* clean Si(001)-2×1, band of the Sn-H stretch of SnH3 bonded to Ge (one mode per cell) at the reacting site after the step SnH4(g) → SnH3* + H* (at neighbouring atoms of two dimers in one row (bare Ge and bare Ge)), 2.4 nm² cell: GGA-PBEsol (remark: the product may have lower forms) harmonic wavenumber 1881 cm-1
* polar orthorhombic (Pca21) Hf0.5Zr0.5O2 with Ag on 6.25% of the cation sites and compensating vacancies on 4.69% of the O sites, fully relaxed Hf15Zr15Ag2O61 supercell, one special quasi-random structure: HSE06 (remark: not checked against measurements) mean optical permittivity 4.50